Ag3Pt2 (0001) (R-3m, no. 166), sites: 2 | the study of adsorption in the RPA (on RPBE's orbitals and structures) | energy of on-top CO relative to the most favourable alternative site in the random-phase approximation -0.16 eV